First-principles data

formula  space group  case  method  remark  result
Si  -  boron–tellurium complex (B_Si–Te_Si), net spin 0 μB at charge +1 and 1 μB at charge 0  DD-r2SCAN  depends on the cell's size; such barriers missed their lab check, and real ones can be far lower  Marcus barrier height for electron trapping at the defect with charge +1 0.18 eV
β-SiC  -  boron–boron complex (B_C–B_C), 3C polytype, charge +1, spin 1/2, about Cs symmetry, nucleus: Si with 3 C at 1.88 to 1.89 Å and 1 B at 1.96 Å, 1.96 Å from the atom with the most spin, mean of 2 alike  r2SCAN on HSE06 geometries  probably depends on the cell's size  Voronoi spin population of the atom 0.013 electrons
As dangling bond (backed by one Al, one Ga and one In) with added S near the interface of Al2O3 on As-terminated In0.5Ga0.5As(001)  -  0.8 Å into the In0.5Ga0.5As from interface 2, the lower As-terminated (001) face of In0.5Ga0.5As against Al2O3  HSE06  one site in one model; the passivant also bonds to other atoms  M_tot (spin) for charge state -1 0.00 Bohr magnetons; closest-neighbor bond length of the S atom, to As, charge state -1 2.308 Å; IAO partial charge on S (charge state -1) -0.22 e
Ga dangling bond (backed by three N) after Cl addition, near the interface of SiO2 on the polar faces of GaN  -  0.6 Å into the GaN from interface 1, the Ga face, (0001), of GaN against SiO2  HSE06  one site in one model; the passivant doesn't stay bonded at the defect; the defect moves or rebonds away from this site; its depth differs with its charge  M_tot (spin) for charge state -2 0.00 Bohr magnetons; closest-neighbor bond length of the Cl atom, to Ga, charge state -2 2.227 Å; IAO partial charge on Cl (charge state -2) -0.21 e
(101) surface of α-cristobalite SiO2 with a single-silanol density of 4.9 nm⁻²  -  C atom (in C6H19AlHfN3O2; bonded to 3 H and N; one of 6 alike) of the adsorbed product of the step Al-O-H* + Hf(NMe2)4 → Al-O-Hf(NMe2)3* + HNMe2 (earlier: AlMe3 monomer binds at O-H and loses Me as CH4, then H2O replaces the grafted group's Me with OH, releasing CH4 (twice)), coverage 0.61 per nm²  r2SCAN ΔSCF on r2SCAN+rVV10 geometries  not checked against measurements; the product may have lower forms  C 1s core-level shift (CLS) vs. C bonded to 3 H and N in gas-phase TDMAH, averaged over 8 such atoms -0.04 eV; initial-state C 1s binding energy shift vs. C bonded to 3 H and N in gas-phase Hf(NMe2)4, mean of 8 such atoms 0.52 eV; relaxation part of the C 1s core-level binding-energy shift relative to C with 3 H and N neighbors in isolated gas-phase tetrakis(dimethylamino)hafnium, averaged over 8 such atoms -0.56 eV
HfO2  Pca21  N on O's site, on the O site with 3 Hf neighbours at a mean 2.10 Å, net spin 1 μB at charge 0 and 0 μB at charge -1, in a metastable form at charge -1  HSE06  such energies were too low in their lab check  vertical emission energy for radiative capture of an electron by the defect in charge state 0 2.54 eV; vertical excitation energy from the defect level to the CBM, initial charge state -1 4.96 eV; classical (Franck-Condon) emission energy for radiative hole capture at charge -1 1.13 eV; vertical photoionization energy for hole emission from charge state 0 3.55 eV
MgO  Fm-3m  Al on Mg's site next to Ti on Mg's site, charge +1, spin 1, about C2v symmetry, nucleus: O with 5 Mg at 2.08 to 2.12 Å and 1 Ti at 2.14 Å, 2.14 Å from the atom with the most spin, mean of 2 alike  PBEsol on HSE06 geometries  the sign means little, as η is near 1  CQ(¹⁷O) -0.51 MHz
addition reaction OsO4 + H2S → OsO3(OH)(SH) in the gas phase  -  -  ωB97X-D3(BJ)  -  S(products) − S(reactants) at 298 K and 1 bar -132.0 J/(mol K); ΔZPE of reaction 15.5 kJ mol⁻¹
amorphous In-Zn mixed oxide with a molar In-to-Zn ratio of 2:1  -  O atom (bonded to 2 In and 2 Zn; 3.06 Å from the defect) at interstitial H (charge -1; as H on metal; nearest metals Zn at 1.6 Å, Zn at 2.2 Å, Zn at 2.7 Å, In at 2.8 Å and Zn at 3.0 Å)  HSE06 on r2SCAN geometries  such values missed their lab check; a learned potential made the glass; usually not the lowest form at this charge; includes a lasting rearrangement of the glass  ¹⁷O C_Q 2.87 MHz
AlN  -  carbon–silicon complex (C_N–Si_Al), charge 0, Cs symmetry  HSE06 at r2SCAN's lattice  -  Si-C bond distance at the defect site 1.781 Å
clean Cu2O(111) surface  -  surface Cu atom (bonded to O, and to Cl of the adsorbate; 0.6 Å below the adsorbate-free surface's top heavy atom) beside reacted SiHCl3 (split into Cl2HSi (on Cu and O) and Cl (on Cu)), coverage 0.81 per nm²  HSE06 ΔSCF on r2SCAN+rVV10 geometries  its lab check passed, but had no case like this; another termination may be more stable; the surface is metastable, as it has a lower form; includes a rearrangement of the slab; other products may be lower; less sure for a transition metal in a compound  ΔBE(Cu 2p3/2) vs. the substrate peak 0.41 eV
a-InGaZnO4  -  reaction Ga-O + HBr → Ga-Br + H-O of one molecule with one Ga-O bond, at one 1.91 Å bond picked for a low product, with the attacked Ga bonded to 5 O, and the leaving O to 3 Ga at angles of 125° and 131° to the bond  rev-vdW-DF2 on r2SCAN+rVV10 geometries  the same calculation in r2SCAN+rVV10 missed its lab check on reaction energies; a learned potential made the glass; other bonds change too; the search is unsure in glasses with a metal; the molecule falls apart with no barrier; includes a lasting rearrangement of the glass  E(product) − E(empty glass) − E(free molecule) -1.03 eV